Calculated properties

Calculations on the reaction Mo(CH3NCH2)* → Mo* + CH3NCH2* on Mo(110) with harmonic transition-state theory on optB88-vdW//rev-vdW-DF2 (remark: the same calculation in rev-vdW-DF2 missed its lab check on barriers) yield a log10 of the forward rate constant in s⁻¹ (200 °C) of 8.2, a log10 of the forward rate constant in s⁻¹ (300 °C) of 9.1, a log10 of the forward rate constant in s⁻¹ (400 °C) of 9.7 and a log10 of the backward rate constant in s⁻¹ (300 °C, per site at unit coverages) of 7.1.